Calculated properties

- ordered MgGeS₁.₅Se₀.₅ (No. 166): r2SCAN calculated smallest direct gap 1.064 eV
- GeSi5 (P-3m1), -2% uniaxial strain along [0001]: HSE06@PBE calculated smallest direct gap 1.554 eV
- CdTa2O6 (C2/m): LDA calculated smallest direct gap 3.808 eV
- CaSO4 (I41/a), on the lattice of CaSeO4: r2SCAN calculated smallest direct gap 6.519 eV
- NaHSe (sodium hydrogen selenide) (No. 129), lattice fixed to that of NaHS: r2SCAN+D3(BJ) (remark: doubtful: two programs disagree under rev-vdW-DF2) calculated smallest direct gap 2.997 eV
- Cd₂SiTe₄ (No. 121), lattice fixed to that of Hg₂SiTe₄: HSE06 calculated smallest direct gap 2.377 eV
- ordered In₀.₅Al₀.₅As (No. 156), under biaxial strain of -3% in the (112̄0) plane: HSE06 calculated smallest direct gap 1.521 eV, energy relative to the unstrained cell 19.29 meV/atom, mean in-plane stress, positive in tension -3.994 GPa
- Sn₂GeS₆ (No. 148), lattice fixed to that of Sn₂GeSe₆: optPBE-vdW calculated smallest direct gap 0.794 eV
- ordered Cu₂Zn₀.₅Cd₀.₅SiS₂Se₂ (No. 1), +0.5% uniaxial deformation along [010]: r2SCAN calculated smallest direct gap 1.132 eV
- C₁₀ZnMn₂O₁₀ (No. 2): TASK calculated smallest direct gap 4.024 eV
- AuScSrSe₃ (No. 11): HSE06 calculated smallest direct gap 0.581 eV
- Si₁₀H₁₆O₅ (No. 1), 2 GPa: HSE06+D3 calculated smallest direct gap 4.168 eV
- C₂₈H₁₀F₈Se₄ (No. 14), lattice fixed to that of C₂₈H₁₀F₈S₄: HSE06+D3 calculated smallest direct gap 2.256 eV, hole mass (harmonic mean over directions) 1.780 m_e
- AlLaGeN₂O₂ (No. 156): r2SCAN calculated smallest direct gap 1.730 eV
- C₄H₆N₄O₃S₂ (No. 2), under biaxial strain of -0.5% in the (100) plane: DD-r2SCANH calculated smallest direct gap 6.219 eV
- rhombohedral silver bismuth selenide (No. 166), 6 GPa: HSE06 calculated smallest direct gap 1.409 eV, median energy of the optical transitions 3.184 eV
- chalcopyrite-type zinc germanium phosphide, under biaxial strain of -1.5% in the (110) plane, other dimensions fixed: GAM calculated smallest direct gap 1.770 eV; vs observed: unstrained ZnGeP2 (chalcopyrite, I-42d): smallest direct gap = 2.37 eV (298 K)
- AlBi₂S₄I (No. 12), under biaxial strain of +1% in the (001) plane: r2SCAN calculated smallest direct gap 1.852 eV
- CdLi₂STe (No. 156): WC calculated smallest direct gap 1.559 eV
- NiSr₂H₄ (No. 139): r2SCAN calculated smallest direct gap 0.390 eV
- C₂H₆Cl₅TaTe (No. 36), [010], [001] shear strain component = +1.8%: LDA calculated smallest direct gap 1.738 eV
- ordered Rb₀.₅K₀.₅Br₀.₅I₀.₅ (No. 123): GW (G₀W₀@LDA) (remark: doubtful: the result may have an error that comes from the set-up or the analysis) calculated smallest direct gap 6.247 eV
- LuY₃C₃ (No. 9), lattice fixed to that of LuSc₃C₃: HSE06 calculated smallest direct gap 0.322 eV, hole mass (harmonic mean over directions) 0.090 m_e
- HfAg₂SeO₆ (No. 225): HSE06 calculated smallest direct gap 3.287 eV
- Mg₂Sn₂PbTe₅ (No. 107), +3% uniaxial deformation along [110]: TPSS calculated smallest direct gap 0.729 eV
- ordered Cd₂Sn₀.₅Si₀.₅O₄ (No. 156): BLYP+D3 calculated smallest direct gap 0.588 eV
- CdPb₂Br₆ (No. 162), [112̄0] axis strained by -1.5%, remaining dimensions unchanged: LDA (VWN) calculated smallest direct gap 2.586 eV
- La4SiGeBr4 (P2/m), +1.2% shear strain between [100] and [010]: EV93 calculated smallest direct gap 0.549 eV
- SbInF₆ (No. 148), under biaxial strain of -2.25% in the (0001) plane: HSE06 (remark: doubtful: it relaxed to a cell whose proportions differ from the given one's by over 8%) calculated smallest direct gap 4.820 eV, hole mass (harmonic mean over directions) 1.202 m_e, energy relative to the unstrained cell 2.249 meV/atom, mean in-plane stress, positive in tension -0.257 GPa
- Fr₂Sb₃ (No. 69), lattice fixed to that of Fr₂Bi₃: HSE06 calculated smallest direct gap 0.234 eV
- galena (lead(II) sulfide) (No. 225), under biaxial strain of -0.5% in the (110) plane: AM05 calculated smallest direct gap 0.393 eV; vs observed: unstrained PbS (rocksalt, Fm-3m): smallest direct gap = 0.41 eV (300 K, direct)
- SnC₂O₄ (tin(II) oxalate) (No. 15), under biaxial strain of -1.5% in the (001) plane: LDA calculated smallest direct gap 2.369 eV